Simulation summary

GaAs (gallium arsenide) in No. 216, hexagonal stacking inclusion, four layers thick, on (111), for the pair of interfaces, repeat distance 52 Å
functional: HSE06 on r²SCAN geometries
remark: not checked against measurements; a shift away from the gap comes only from the repetition
theoretical band-gap shrinkage: 0.031 eV
valence band maximum relative to that of the perfect crystal: 0.048 eV
ΔE_c relative to the perfect crystal (positive = higher in energy): 0.018 eV

AlN(0001) with 3/4 ML NH2 and 1/4 ML NH3 on the top-layer Al atoms, reaction N-H* + MoO2Cl2 → N-MoO2Cl* + HCl, A = 1.00 nm², P = 10 Pa
functional: transition-state theory on HSE06-D3(BJ)//r²SCAN+rVV10
remark: r2SCAN+rVV10 missed its lab check on sticking probabilities; a higher saddle may lie on the way; a lower path may exist; other bonds change too; the polar slab has an unscreened field; the saddle may be that of another motion
log10 of the reactive sticking coefficient at 250 °C: -3.8

a single Ru adatom on Cu(100) under 1.5% of biaxial compression
functional: transition-state theory on PBEsol with r²SCAN+rVV10's prefactor
remark: not checked against measurements; the prefactor is assumed, and may be tenfold off
surface exchange rate per path for the adatom at 25 °C: 0.0077 s⁻¹
surface exchange rate per path for the adatom at 100 °C: 6.9 s⁻¹
surface exchange rate per path for the adatom at 250 °C: 16000 s⁻¹
surface exchange rate per path for the adatom at 400 °C: 1.2e+06 s⁻¹

clean (100)-oriented TiN surface, reaction MoCl5 → MoCl4* + Cl* at a full inhibitor layer of methanethiol (bound by MeSH → CH3S* + ½ H2; 6.2 per nm²), A = 1.78 nm², P = 10 Pa
functional: transition-state theory on r²SCAN+rVV10
remark: not checked against measurements; from a constrained structure, not a true saddle; its electronic state is in doubt; other bonds change too; the adsorbed precursor is ionized, so this holds only at about one per cell; the product can fall back, so it assumes a further step that takes 1 s; the rate leaves out the wait in a deeper state, so may be far too fast; the top may be a constrained point on the way into the layer; with estimated vibrations
log10 of the net rate per site in s⁻¹ at 250 °C, for this reaction in the absence of competing ones: 4.1
log10 of the net rate per site in s⁻¹ at 400 °C, for this reaction in the absence of competing ones: 4.0
log10 of the net rate per site in s⁻¹ at 550 °C, for this reaction in the absence of competing ones: 1.3

H⁻ production by DEA to gas-phase ReO2H with ReO2 as the neutral fragment
functional: CCSD(T)//ωB97X-D3(BJ)
remark: not checked against measurements; a ground state's spin is unsure
E_th (thermochemical, 0 K): 2.53 eV

RuAl(110) (clean surface), surface Ru atom (bonded to 6 Al and 4 Ru, and to Si and Cl of the adsorbate; 0.2 Å above the adsorbate-free surface's top heavy atom; one of 2 alike) beside reacted Si2Cl6 (split into Cl3Si2 (on Ru) and 3 × Cl (on Al and Ru)), coverage = 1.00/nm2
functional: r²SCAN+rVV10
remark: other products may be lower
smallest bonded Ru–Al distance: 2.58 angstrom
largest bonded Ru–Al distance: 2.74 angstrom
minimum Ru–Ru bond length: 2.91 angstrom
longest Ru–Ru bond: 3.14 angstrom
surface–adsorbate Ru–Si bond length: 2.37 angstrom
surface–adsorbate Ru–Cl bond length: 2.48 angstrom

P-doped Σ5 (210)[001] symmetric tilt grain boundary in fcc Ir, substitutional solute on the Ir site, 6.05 atoms nm⁻²
functional: r²SCAN
remark: the solute changed the boundary's structure
shortest phosphorus-iridium distance: 2.30 angstrom
Q_Bader of solute P: 0.24 e
segregation-induced normal expansion of the grain boundary, relative to the undecorated boundary: -0.32 angstrom

am-SiO2 with a surface OH concentration of 4.1 per nm², C atom (in C8H18N2W; bonded to 3 H and C; one of 6 alike) of the adsorbed product of the step O-H* + O-W(NtBu)2(NMe2)* → (O)2W(NtBu)2* + HNMe2 (earlier: W(NtBu)2(NMe2)2 binds at O-H and loses NMe2 as HNMe2), coverage = 0.69/nm2
functional: r²SCAN ΔSCF on r²SCAN+rVV10 geometries
remark: its lab check passed, but had no case like this; one small patch, and a learned potential made the glass; the surface is metastable, as it has a lower form; the product may have lower forms
C 1s XPS binding energy referred to the vacuum level of the surface before adsorption and calibrated to a single measured peak: 289.81 eV

the reaction CH3C(O)2CHC(CH3)O* → CH3C(CH)O* + CH3C(O)O* on Co(0001)
functional: optB88-vdW//rev-vdW-DF2
remark: not checked against measurements
reaction energy with each species adsorbed separately: -0.68 eV

Rh (rhodium) in No. 225, substitutional Mg (Rh site) at the 1/2⟨110⟩ dislocation of 60° character, Burgers vector b = 1/2⟨110⟩, ξ = ⟨110⟩, glide on (111), linear defect density of 1 per 8.0 Å
functional: GGA-PBEsol
d_NN(Mg) at the dislocation core: 2.61 angstrom
Loewdin partial charge of the magnesium atom at the dislocation core: 1.15 e
lowest-energy site to core center distance: 3.0 angstrom
excess Voronoi volume of the lowest-energy site, evaluated in the undecorated dislocation core: 7.3 %

surface product of Ru(CpEt)2 + O-H* → O-Ru(CpEt)* + HCpEt on a-Al2O3 with 7.2 OH sites per square nanometer, reaction Ru(EtCp)* + H2 → RuH* + EtCpH, 1.11 nm² of surface per supercell
functional: ωB97M-V//r²SCAN+rVV10
remark: not checked against measurements; one patch of a glass that a learned potential made; the reference surface relaxed to a lower form; the slab has a lower form
adsorbed-product state energy with respect to the isolated reactants: 0.49 eV
reaction energy from the separated reactants to the separated products: 3.88 eV
energy of the separated products relative to the separated reactants, with surface annealing: 3.23 eV
desorption energy E_des of the gas-phase product: 3.39 eV

layered hexagonal (held flat) GaN with In on 33.3% of the cation sites, clamped to the wurtzite phase's (0001) plane at +3% biaxial strain, one quasi-random Ga32In16N48 cell
functional: HSE06 on r²SCAN+rVV10 geometries
remark: not checked against measurements
total energy difference with respect to the wurtzite-phase film: 390.9 meV per formula unit

Ge(OH)2F-OSiH3 + HF + H3O⁺ reaction (aqueous, Ge-O cleavage, SiGe oxide cluster model), extra explicit H2O: 3, etchant: 1 mol/L, preassociated, mechanism: associative
functional: LC-ωPBE-D3(BJ)/SMD//B3LYP-D4
remark: this method missed its lab check
Gibbs free energy of the reactant complex relative to the separated reactants at 25 °C: 31.5 kJ/mol
free-energy difference at 25 °C (first intermediate, an adduct, minus separated reactants): 22.8 kJ/mol
relative free energy at 25 °C of the adduct formed as the second intermediate, with the sum of the isolated reactants set to zero: 4.1 kJ/mol
free energy of the third transition state (Ge–O bond forming, hydrogen transfer) with respect to the isolated reactants at 25 °C: 38.3 kJ/mol
ΔG(separated reactants → adduct IM3) at 25 °C: 3.5 kJ/mol
ΔG‡ of TS4 measured from the separated reactants at 25 °C (step with 2 H transfers): 18.1 kJ/mol

amorphous phase of In-Ga-Zn-O with 4:2:3 cation stoichiometry, O atom (bonded to 1 Ga and 2 Zn; to 1 Ga and 3 Zn without the defect; 3.10 Å from the defect) at an O vacancy holding one H (charge +1; as H on metal; the missing O was bonded to 1 In, 1 Ga and 1 Zn; nearest metals Ga at 2.0 Å, Zn at 2.0 Å, In at 2.2 Å, In at 3.2 Å and In at 3.3 Å)
functional: r²SCAN
remark: not checked against measurements; a learned potential made the glass; includes a lasting rearrangement of the glass; without the cell's charged background, about 0.2 eV higher per unit of positive charge; with the core hole its sign may differ
O 1s XPS binding energy shift (initial-state approximation) referenced to the mean of all O sites in the defect-free film: -0.17 eV
change in the atom's initial-state O 1s binding energy on introducing the defect: -0.42 eV

bare W(100), one impact of a neutral 15 eV He atom, incident along the normal, on a line that passes 1.87 Å from W at the top and 1.94 Å from W at the top, slab at 0 K, depths below the host's highest atom, negative above it
functional: r²SCAN molecular dynamics
remark: one trajectory, not a mean
kinetic energy of the target slab 0.5 fs into the simulation: 0.00 eV
kinetic energy of the target slab 2.9 fs into the simulation: 0.00 eV
kinetic energy of the target slab 5.4 fs into the simulation: 0.00 eV
kinetic energy of the target slab 7.9 fs into the simulation: 0.00 eV
kinetic energy of the target slab 10.6 fs into the simulation: 0.01 eV
kinetic energy of the target slab 13.6 fs into the simulation: 0.05 eV

suspended 18-cation-layer-thick TiO2 membrane cut parallel to the (110) plane of anatase (I41/amd), adsorbate-free
functional: r²SCAN+rVV10
remark: not checked against measurements
interlayer separation Δz between cation planes 1 and 2 (plane 1 at the surface, two-face average): 0.777 angstrom
interlayer separation Δz between cation planes 2 and 3 (plane 1 at the surface, two-face average): 1.665 angstrom
interlayer separation Δz between cation planes 3 and 4 (plane 1 at the surface, two-face average): 1.134 angstrom
interlayer separation Δz between cation planes 4 and 5 (plane 1 at the surface, two-face average): 1.470 angstrom
interlayer separation Δz between cation planes 5 and 6 (plane 1 at the surface, two-face average): 1.244 angstrom
interlayer separation Δz between cation planes 6 and 7 (plane 1 at the surface, two-face average): 1.401 angstrom

coherently strained Ag film on a WS2 monolayer, 3 atomic layers
functional: r²SCAN+rVV10
WF: 3.87 eV
shortest interfacial bond length to substrate S: 2.56 angstrom
Bader atomic charge averaged over the first layer: 0.05 e
absolute value of the Hirshfeld-projected spin moment per atom, top layer: 0.00 μB
E_d − E_F of the surface layer: -4.34 eV

gas-phase reaction ZnMe(iBu) → ZnHMe + Me2C=CH2
functional: transition-state theory on ωB97M-V//PBE0-D3(BJ)
remark: not checked against measurements
log10 k_uni (s⁻¹) in the high-pressure limit at 200 °C: -7.0
log10 k_uni (s⁻¹) in the high-pressure limit at 300 °C: -3.4
log10 k_uni (s⁻¹) in the high-pressure limit at 400 °C: -0.9

gas-phase dissociative electron attachment e⁻ + Nb(NtBu)(NEt2) → Nb(NtBu)⁻ + NEt2
functional: PBE0-D3(BJ)//ωB97X-D3(BJ)
remark: not checked against measurements; a ground state's spin is unsure
E_th (thermochemical, 0 K): 2.45 eV

cubic diamond (carbon), Sn_{C}-V_{C} pair, in the lowest-energy configuration along its migration path
functional: r²SCAN
remark: depends on the cell's size; this method missed its lab check
defect relaxation volume in charge state -2 at E_F = E_VBM: 11.6 Å^3
relaxation volume of the defect with charge -2, electron chemical potential at the CBM: 9.9 Å^3

acid hydrolysis of the Si–O bond in the low-k organosilicate cluster model Si(CH3)(OH)2-OSi(OH)3 by aqueous H3O⁺, 3 added explicit waters, c(etchant) = 1 mol/L, along the associative path
functional: PBE0-D3(BJ)/SMD//B3LYP-D4
remark: this method missed its lab check; probably too high, as the hydronium must stay beside the bond
ΔG‡ at 25 °C (maximum rise in G from the reactants or any prior minimum): 100.1 kJ/mol
log10(k_Eyring/s⁻¹) per bond at 25 °C with 1 mol/L etchant: -4.8

gaseous IrOCl⁻, doublet, anion of: chlorooxoiridium
functional: PBE0-D3(BJ)//ωB97X-D3(BJ)
remark: a ground state's spin is unsure
quartet-state electronic energy with respect to the doublet state: 0.10 eV

lone Ru adatom on Ru(0001) capped with one pseudomorphic Ag monolayer
functional: RPBE
remark: the same calculation in r2SCAN+rVV10 missed its lab check on metal adatoms; the added element's arrangement is assumed
atomic adsorption energy with respect to the isolated atom (negative means binding): -2.159 eV

tetragonal (P42/nmc) Hf0.25Zr0.75O2 with uncompensated vacancies on 6.25% of the O sites, stress-free, one quasi-random Zr24Hf8O60 cell
functional: HSE
remark: not checked against measurements
smallest pseudocubic lattice constant: 5.058 angstrom
pseudocubic lattice parameter b_pc, with a_pc ≤ b_pc ≤ c_pc: 5.067 angstrom
long-axis lattice parameter of the pseudocubic cell: 5.173 angstrom